Computed values

- two-atom system of uncharged S and Ti in free space, lowest electronic state found, spin-unrestricted: scalar-relativistic r2SCAN expectation value of S² (0.15 Å apart) 0.00, expectation value of S² (0.2 Å apart) 0.00, expectation value of S² (0.25 Å apart) 0.00, expectation value of S² (0.3 Å apart) 2.00, expectation value of S² (0.35 Å apart) 0.00, expectation value of S² (0.4 Å apart) 0.00
- butanal adsorbed on W(110), with half a layer of O in threefold hollows (2×1), coverage 0.88 per nm², intact: vdW-DF2 shortest bond from adsorbate O to surface W 2.10 Å
- silver at the Σ7 (21-30)[0001] symmetric tilt grain boundary in hcp ruthenium, substituting for Ru 1.1 Å from the boundary plane, one solute atom per 0.61 nm²: r2SCAN (remark: this method missed its lab check) segregation energy from a substitutional site in bulk Ru (negative if bound) -0.69 eV
- gas-phase reaction WCp2H2 + HF → WCp2HF + H2: r2SCAN-D4//PBE0-D3(BJ) reaction enthalpy at 298 K -28.7 kJ/mol
- AlCl3 on the bare nickel (111) surface, coverage 1.20 per nm², intact: vdW-DF2 (remark: at best metastable, as a reacted form is lower in r2SCAN+rVV10) shortest bond from adsorbate Al to surface Ni 2.42 Å
- bare Cu(111), reaction [C6H5N]H* + RuO4 → [C6H5N]ORuO2(OH)* at a full inhibitor layer of aniline (bound by aniline → C6H6N* + ½ H2; 5.4 per nm²), 1.48 nm² cell, gas at 10 Pa: transition-state theory on optB88-vdW//r2SCAN+rVV10 (remark: not checked against measurements; with estimated vibrations) log10 of the net rate per site in s⁻¹, ignoring competing reactions (150 °C) -0.3, log10 of the net rate per site in s⁻¹, ignoring competing reactions (250 °C) -0.5, log10 of the net rate per site in s⁻¹, ignoring competing reactions (350 °C) -2.3
- t-ZrO2 (P42/nmc), clamped to the polar phase's (111) plane at 0% biaxial strain, in its own lowest orientation: LDA (remark: not checked against measurements) shortest edge of the pseudocubic cell 5.032 Å, middle edge of the pseudocubic cell 5.034 Å, longest edge of the pseudocubic cell 5.132 Å
- hydroxylated m-HfO2(-111) with 2.3 terminal and 2.3 bridging OH/nm², etch step *Hf + *OH + HF(g) + H2O(g) → *Hf-F + H2O(g) + H2O(g) (HF turning OH into H2O, with H2O as the proton's relay), 1.31 nm² cell: ωB97M-V//r2SCAN+rVV10 (remark: not checked against measurements; a better way to the gas may need less; no saddle was found; the barrier from the intact adsorbed state is unknown) overall barrier (largest rise from any state to a later one, desorption included) 2.49 eV
- In2O3 with an amorphous structure, In atom (with a share of the trapped electrons; neighbours O at 2.16, 2.17, 2.26 and 2.28 Å; nearest metal In at 2.93 Å; 3.53 Å from the defect) at interstitial H (charge -1; as a hydroxyl; nearest metals In at 2.6 Å, In at 2.7 Å, In at 3.0 Å, In at 3.2 Å and In at 3.2 Å): r2SCAN (remark: a learned potential made the glass; it may ionize in a larger cell; metals trap two of the electrons, and in HSE06 such forms are almost never as stable as charge +1; includes a lasting rearrangement of the glass) gain of s electrons in the atom's sphere (relative to the same atom without the defect) 0.10
- amorphous-phase Si4O5N2, reaction Si-O + H2O → Si-OH + H-O of one molecule with one Si-O bond, at one 1.62 Å bond picked as typical, with the attacked Si bonded to 3 O and 1 N, and the leaving O to 2 Si at an angle of 124° to the bond: PBE0-D3(BJ) on r2SCAN+rVV10 geometries (remark: barely checked against measurements; a learned potential made the glass; probably about 0.2 eV too low, to judge by coupled cluster on molecules; the attacked bond doesn't fully break; a higher saddle may lie on the way) transition-state energy (relative to the free gas and the empty glass) 1.40 eV, activation barrier (from the molecule's lowest state beside the bond) 1.88 eV
- amorphous InGaZnO4 with 6.9 OH per nm², O atom (bonded to 2 O) of intact adsorbed O3, coverage 0.86 per nm²: r2SCAN ΔSCF on r2SCAN+rVV10 geometries (remark: its lab check passed, but had no case like this; one small patch, and a learned potential made the glass; the surface is metastable, as it has a lower form; a bond of the surface opens; less sure, as electrons probably drifted into a level that the hole pulls down) core-level O 1s binding energy (from the vacuum level of the adsorbate-free surface, calibrated to one measured line) 539.67 eV, core-level O 1s binding-energy shift (relative to the substrate's own line) 5.12 eV, final-state (screening) part of the O 1s shift (relative to the substrate's own line) 0.98 eV
- rupture of the Si–Ge bond of SiH2(GeH3)-GeH3 (a molecular model of SiGe) by F⁻-assisted water attack in aqueous medium, 3 further explicit waters, etchant at 1 mol/L, direct path with no adduct: ωB97M-V/SMD//B3LYP-D4 (remark: this method missed its lab check; ωB97M-V's barriers for Ge and SiGe are far above those from measured etch rates) gas-phase electronic part of the Gibbs energy barrier at 25 °C -17.6 kJ/mol, continuum solvation part of the Gibbs energy barrier at 25 °C 67.3 kJ/mol, zero-point part of the Gibbs energy barrier at 25 °C -12.8 kJ/mol, thermal enthalpy part of the Gibbs energy barrier at 25 °C -0.7 kJ/mol, entropic (-TΔS) part of the Gibbs energy barrier at 25 °C 52.8 kJ/mol